DFT results

Crystal & System & Functional & Remark & Core-level Zr 3d5/2 binding energy (from the vacuum level of the adsorbate-free surface, calibrated to one measured line) [eV] \\
\hline
hydroxyl-covered monoclinic ZrO2(-111) with a bridging OH density of 4.5 × 10¹⁴ cm⁻² & surface Zr atom (bonded to 7 O, and to N of the adsorbate; 1.2 Å below the adsorbate-free surface's top heavy atom) beside the adsorbed product of the step O-H* + SiH2(NEt2)2 → O-SiH2(NEt2)* + HNEt2, adsorption density 0.75 nm⁻² & r2SCAN ΔSCF on r2SCAN+rVV10 geometries & its lab check passed, but had no case like this; its calibration, in a metal, may not carry over; the product may have lower forms; less sure for a transition metal in a compound & 186.50 \\